First-principles data

* a-InGaZnO$_{4}$ cooled at a rate of 3 × 10¹² K/s, Ga atom (bonded to 5 O; 2.83 Å from the defect) at interstitial H (charge -1; as a hydroxyl; nearest metals In at 2.3 Å, Ga at 2.5 Å, In at 2.5 Å, Ga at 2.8 Å and Zn at 3.0 Å): r²SCAN (remark: such values missed their lab check; a learned potential made the glass; metals trap two of the electrons, and in HSE06 such forms are almost never as stable as charge +1) quadrupole coupling C_Q of ⁷¹Ga 26.4 MHz, field-gradient asymmetry η 0.79
* α-quartz silicon(IV) oxide, native O interstitial paired with a native O interstitial, charge +1, spin 1/2, about C2 symmetry, nucleus: Si with 4 O at 1.59 to 1.64 Å, 2.82 Å from the atom with the most spin, mean of 2 alike: PBEsol on HSE06 geometries (remark: the isotropic part lacks core polarization) isotropic ²⁹Si hyperfine coupling a -1.11 MHz, axial ²⁹Si hyperfine coupling b (A∥ = a + 2b) -0.59 MHz
* freestanding (001)-oriented antipolar Pbca HfO$_{2}$ thin film with a thickness of 6 cation layers, indices based on a 10.0 × 5.2 × 5.0 Å unit cell, -3% in-plane biaxial strain, no adsorbates: r2SCAN+rVV10 (remark: this method missed its lab check) change from the bulk in the spacing between cation layers 1 and 2 (counted from the surface, mean of both faces) -1.1 %, change from the bulk in the spacing between cation layers 2 and 3 (counted from the surface, mean of both faces) 0.1 %, change from the bulk in the spacing between cation layers 3 and 4 (counted from the surface, mean of both faces) 0.0 %
* clean Ru(0001) surface, reaction RuCp2 → C10H9Ru* + H* (by C-H scission; RuCp2 = bis(cyclopentadienyl)ruthenium) at a full inhibitor layer of ethanol (bound by EtOH → C2H5O* + ½ H2; 5.7 per nm²), surface cell area 1.57 nm²: rev-vdW-DF2//r2SCAN+rVV10 (remark: not checked against measurements; the inhibitors move aside, over an unknown barrier) reaction energy (from the separated reactants to the adsorbed products) 0.41 eV
* elemental silicon, interstitial O atom paired with substitutional Se, overall spin moment 0 μB when the defect charge is +2, 1 μB when it is +1: DD-r2SCAN mass-weighted displacement ΔQ between the charge states (+2/+1) 0.76 amu^½ Å, largest displacement of an atom between the charge states (+2/+1) 0.06 Å
* cobalt metal (P6$_{3}$/mmc, hexagonal), cleavage through a sheet of Li on Co sites in the (0001) plane, Li areal density 4.78 nm⁻², i.e. 1 per 4 in-plane primitive cells, uncharged cell, interlayer spacing 1.98 Å at the cut: r2SCAN on rescaled PBEsol geometries (remark: not checked against measurements) change in the rigid work of separation per Li atom (from the pure crystal's) -0.42 eV, peak traction (in rigid separation, estimated at PBEsol's peak opening) 31.0 GPa, relative change in the peak traction (from the pure crystal's, estimated at PBEsol's peak opening) -10.7 %